We ran r2SCAN on monoclinic Ho4PtCu3 (Pm) and found that its V/N is 21.0 Å³/atom. We ran Boltzmann equation in r²SCAN on orthorhombic Ca3VN3 (Cmcm) and found that its relative coherence contribution to the lattice thermal conductivity at 300 K (BTE, r2SCAN) is 5.10 %, its κL,max/κL,min at 300 K (r2SCAN, BTE) is 1.48, its 300 K lattice thermal conductivity (LTC) in the lowest-κ direction from r2SCAN Boltzmann transport calculations is 6.65 W/m-K, its mean relative phonon linewidth at 300 K (BTE, r2SCAN) is 1.46 % and its average lattice thermal conductivity at 300 K (r2SCAN) is 8.27 W/m-K. We ran r2SCAN on cubic HfS (Fm-3m) and found that its magnetic moment per atom is 0.00 μ_B/atom. We ran r²SCAN+rVV10 on orthorhombic SrCu2GeSe4 (Ama2) and found that its κL along the highest-κ direction at 300 K (r2SCAN, BTE) is 1.72 W/m-K. When AuAsO4 (C2/c) is calculated with HSEsol, the enthalpy of formation is -0.77 eV atom⁻¹. When cubic Si3As4 (P-43m) (gap: own, wavelength: 589, thickness: 500) is calculated with r²SCAN with independent particles and r²SCANh's gap, the spread of the absorption onset energy E_onset between polarisations is 0.00 eV, the abs. coeff. (589 nm) is 10.69 per μm, the maximum theoretical power conversion efficiency (PCE) of a solar absorber layer 500 nm thick is 24.8 % and the independent-particle electronic dielectric constant is 12.53. When orthorhombic Ti3GeO8 (C222) is calculated with r²SCAN+U+rVV10, the shear elastic modulus is 69 GPa and the modulus of elasticity is 186 GPa. We ran r²SCAN+rVV10 on monoclinic La3CoZn (C2/m) and found that its V/N is 26.1 Å³/atom. When the (11-2) surface of CaAlTaO5 (C2/c) is calculated with r2SCAN, the specific surface energy is 1.21 J/m². We ran the Boltzmann equation for a metal (on r²SCAN's electron-phonon coupling, with PBEsol's spin-orbit correction) on cubic TiTc2Sb (Fm-3m) and found that its r2SCAN electron mean free path at 300 K, including any spin-orbit correction is 10.9 nm, its ρph(300 K) is 11.97 micro-ohm cm, its electrical resistivity of a square nanowire 8 nm wide at 300 K (r2SCAN, with any SOC correction) is 22.8 micro-ohm cm, its r2SCAN Drude scattering time τ of electrons at 300 K, including any SOC correction is 22.8 fs, its ρ_max/ρ_min over directions (r2SCAN, SOC-corrected where applicable) is 1.00 and its r2SCAN electron-phonon resistivity at 300 K in the lowest-resistivity direction, including any SOC correction is 11.97 micro-ohm cm. We ran RPBE on Ba2IrO3 (Immm) (compare: elements) and found that its V0 (RPBE) is 18.33 Å³/atom, its formation energy computed using the RPBE functional is -1.740 eV atom⁻¹ and its maximum local magnetic moment (RPBE) is 0.00 Bohr magnetons. We ran phonons at Γ and the response to a field (r²SCAN+rVV10) on beta-KSiH3 and found that its total (electronic + ionic) dielectric constant passed to AMSET is 6.5 and its effective phonon energy for polar optical scattering is 30 meV. When orthorhombic Pd2PtAg (Cmmm) is calculated with rev-vdW-DF2, the enthalpy of formation is -0.05 eV atom⁻¹. When IrAl3 (P63/mmc) is calculated with r2SCAN, the D_calc is 7.43 g/cc, the ΔE vs. competing phases is -16 meV per atom, the E_coh per atom is 5.22 eV atom⁻¹ and the density of states at the Fermi level is 0.22 per eV per atom. When chalcopyrite CuAlSe2 is calculated with strained cells' stresses (r²SCAN), the longitudinal modulus used as AMSET input is 114 GPa. When orthorhombic Sr2Au (Pnnm) is calculated with r2SCAN, the shear elastic modulus is 11 GPa and the modulus of elasticity is 28 GPa. We ran r²SCAN with the gap of HSE06, with independent particles on orthorhombic NaNbO3 (Pnma) and found that its film k at 532 nm is 0.00 and its film n at 532 nm is 2.37. When CsTeF5 (Pnma) is calculated with r²SCAN+rVV10, the enthalpy of formation is -2.63 eV atom⁻¹. When trigonal Sc2In4O9 (01-12) (P-3c1) is calculated with r2SCAN, the specific surface energy is 1.31 J/m². When A15 Nb3Si (Pm-3n) is calculated with r2SCAN, the shear elastic modulus is 79 GPa and the modulus of elasticity is 208 GPa. We ran HSE06 on monoclinic In2AlN3 (Cm) and found that its calculated bandgap is 1.62 eV. We ran r²SCAN+rVV10 on alpha-Li3AlH6 (11-20) and found that its ionization potential is 4.77 eV. When LaMgGeSi (I41/amd) is calculated with r²SCAN, for the best-conducting or the mean polarisation (remark: above a zero of ε1 at 1.36 eV that is too damped to count), the lowest plasmon energy for the most conductive or the average polarisation is 14.36 eV. When tetragonal AgMg2AlTe4 (I-42m) is calculated with Boltzmann equation in r²SCAN, the relative coherence contribution to the lattice thermal conductivity at 300 K (BTE, r2SCAN) is 2.45 %, the κL,max/κL,min at 300 K (r2SCAN, BTE) is 1.00, the 300 K lattice thermal conductivity (LTC) in the lowest-κ direction from r2SCAN Boltzmann transport calculations is 2.91 W/m-K, the mean relative phonon linewidth at 300 K (BTE, r2SCAN) is 1.53 % and the average lattice thermal conductivity at 300 K (r2SCAN) is 2.91 W/m-K. We ran HSE06 on orthorhombic KTbCdTe3 (Cmcm) (remark: 4f levels left out) and found that its calculated smallest direct gap is 2.20 eV. We ran r²SCAN+rVV10, for the best-conducting or the mean polarisation on tetragonal Sr9Bi3N2 (P4/mmm) (remark: above a zero of ε1 at 0.81 eV that is too damped to count) and found that its lowest plasmon energy for the most conductive or the average polarisation is 9.93 eV. We ran r2SCAN on orthorhombic CaPd2Ga (Pnma) and found that its V/N is 18.5 Å³/atom. We ran r2SCAN on orthorhombic Ti2Sn3O10 (110) (Cmm2) and found that its specific surface energy is 1.23 J/m². We ran r2SCAN on hexagonal perovskite Ba5Ta4O15 and found that its D_calc is 7.94 g/cc, its ΔE vs. competing phases is -41 meV per atom and its E_coh per atom is 6.84 eV atom⁻¹. When SrCaLaBiO6 (Pc) is calculated with HSE06, the calculated bandgap is 4.08 eV. When monoclinic AgSn2Sb3 (Cc) is calculated with r2SCAN, the width of the photon-energy interval showing hyperbolic behaviour is 0.00 eV, the chroma C* is 3, the CIE 1976 lightness (L*) is 70.6, the CIELAB a* is -3, the b* is -1 and the solar absorptance of a flat surface is 56 %. When Dy2TeSe2 (Immm) (temperature: 300, mass of: Dy, mass: 45.0) is calculated with Boltzmann equation in r²SCAN, with Dy's mass set to 45, the wave-like tunneling fraction of the lattice thermal conductivity at 300 K from the Boltzmann transport equation in r2SCAN with the mass of one element altered is 2.05 %, the Γ_4ph/Γ_total of heat-carrying phonons at 300 K (r2SCAN, BTE, mass of one element changed) is 17.2 %, the κ-weighted median phonon MFP at 300 K with mass substitution on one element (Boltzmann transport, r2SCAN meta-GGA) is 25.4 nm, the κL along a at 300 K (BTE, r2SCAN, one element's mass modified) is 7.40 W/m-K, the phonon thermal conductivity along the b axis at T = 300 K from r²SCAN Boltzmann transport calculations with the mass of one atomic species modified is 7.49 W/m-K and the lattice thermal conductivity along the c axis at 300 K (BTE, r2SCAN, one element's mass modified) is 4.31 W/m-K.